At the BEEF-vdW level, a neutral Ti-on-Zr antisite (site 2 of 2) in Zr2Ti2CrN5 (R3m) (40-atom cell, from the pure elements) (remark: doubtful: it includes the strain energy of another functional's geometry) shows an E_form of -0.06 eV.
At the HSE06 level, a neutral C-on-Si antisite defect (C_Si) (site 2 of 6) in SnSi6C (P3m1, no. 156) (32-atom simulation cell, with respect to the elemental phases) (remark: doubtful: it includes the strain energy of another functional's geometry) shows an E_form of 1.58 eV.
At the PET-OMat-S+D3(BJ) (machine-learned potential) level, a neutral vacant Al site (Va_Al) (site 3 of 3) in ordered Ga0.4Al0.6As0.8Sb0.2 (Imm2, no. 44) (30-atom simulation cell, with respect to the elemental phases) shows an E_form of 3.62 eV.
At the HSE06 level, a neutral Pd-on-In antisite defect (Pd_In) (next to 6 In, 6 Pd and 1 Pt) in PtPd3In4 (R3, no. 146) (32-atom simulation cell, with respect to the elemental phases) (remark: doubtful: it includes the strain energy of another functional's geometry) shows an E_form of 1.30 eV.
According to PBEsol, a neutral vacant In site (Va_In) (site 3 of 4) in In2AlN3 (P3m1, no. 156) (36-atom simulation cell, with respect to the elemental phases) has an E_form of 6.38 eV.
According to HSE06, neutral interstitial H (H_i) in SrFeO2Cl (C2/m, no. 12) (30-atom simulation cell, with respect to the elemental phases) (remark: not the ground state; doubtful: it includes the strain energy of another functional's geometry) has an E_form of 0.28 eV.
According to PBEsol, a neutral vacant In site (Va_In) in Mg2NbIn (P4/mmm, no. 123) (32-atom simulation cell, with respect to the elemental phases) has an E_form of 2.69 eV.
At the WC level, neutral interstitial H (H_i) in ordered Ga0.375Al0.625P (Amm2, no. 38) (32-atom simulation cell, with respect to the elemental phases) (remark: doubtful: it includes the strain energy of another functional's geometry) shows an E_form of 1.66 eV.
At the PBEsol level, a neutral vacant In site (Va_In) (site 2 of 2) in Y3Sc3In2N8 (P2/m, no. 10) (32-atom simulation cell, with respect to the elemental phases) shows an E_form of 5.70 eV.
According to SevenNet-0 (machine-learned potential), a neutral Hf-on-Al antisite defect (Hf_Al) (site 1 of 2) in HfZr12Al3 (P4/mmm, no. 123) (32-atom simulation cell, with respect to the elemental phases) has an E_form of 1.38 eV.
According to r2SCAN+SOC, a neutral Y-on-Ir antisite defect (Y_Ir) in MgYIr4 (F-43m, no. 216) (24-atom simulation cell, with respect to the elemental phases) has an E_form of 1.23 eV.
According to PET-MAD-S 1.6 (machine-learned potential), a neutral Al-on-Ir antisite in SrTaIr2Al (I-4m2) (25-atom cell, from the pure elements) has an E_form of 1.79 eV.
According to PET-OMat-S (machine-learned potential), neutral interstitial B (B_i) in Zr3N (R-3c, no. 167) (32-atom host supercell, N-rich regime) has an E_form of -0.41 eV.
At the SevenNet-0 (machine-learned potential) level, a neutral vacant Ca site (Va_Ca) (14-fold site) in Ca2PdAu3In2 (P3m1, no. 156) (32-atom simulation cell, with respect to the elemental phases) shows an E_form of 2.51 eV.
At the LAK level, a neutral Si self-interstitial (Si_i) in ordered Ge1.5Si1.5N4 (P-6, no. 174) (28-atom simulation cell, with respect to the elemental phases) (remark: doubtful: it includes the strain energy of another functional's geometry) shows an E_form of 3.98 eV.
At the PET-MAD-S 1.6 (machine-learned potential) level, a neutral vacant As site (Va_As) (next to 4 Al and 2 Ga) in GaAl6P3As4 (P-1, no. 2) (28-atom simulation cell, with respect to the elemental phases) shows an E_form of 0.31 eV.
According to r2SCAN+D4+SOC, a neutral vacant Cu site (Va_Cu) (next to 6 Ag and 6 Cu) in Ag2Cu7 (P-31m, no. 162) (27-atom host supercell, Ag-rich regime) (remark: doubtful: it includes the strain energy of another functional's geometry) has an E_form of 0.82 eV.
At the HSE06 level, a neutral In-on-Zn antisite in Hf4ZnInN2 (P-6m2) (32-atom cell, from the pure elements) (remark: doubtful: it includes the strain energy of another functional's geometry) shows an E_form of -0.30 eV.
At the PBEsol level, a neutral O interstitial in Sc6NbO12 (R-3) (38-atom cell, from the pure elements) shows an E_form of 0.70 eV.
According to MACE-MPA-0 (machine-learned potential), a neutral vacant Hg site (Va_Hg) in ordered Mg0.25Cd0.5Hg0.25S (Pm, no. 6) (32-atom simulation cell, with respect to the elemental phases) has an E_form of 1.84 eV.
At the HSE06 level, neutral interstitial Li (Li_i) in CoMnO3 (R-3, no. 148) (40-atom simulation cell, with respect to the elemental phases) (remark: doubtful: it includes the strain energy of another functional's geometry) shows an E_form of -1.06 eV.
At the BLYP level, a neutral Si-on-Ge antisite defect (Si_Ge) in Ni5GeSi (P4/mmm, no. 123) (28-atom simulation cell, with respect to the elemental phases) (remark: doubtful: it includes the strain energy of another functional's geometry) shows an E_form of -0.74 eV.
At the optPBE-vdW level, neutral interstitial Li (Li_i) in NaIrS2 (P-3m1, no. 164) (36-atom simulation cell, with respect to the elemental phases) shows an E_form of 0.61 eV.
According to LDA, a neutral Sb-on-Sn antisite in Sr2SnSb2 (P4/mbm) (30-atom cell, from the pure elements) (remark: doubtful: it includes the strain energy of another functional's geometry) has an E_form of 0.04 eV.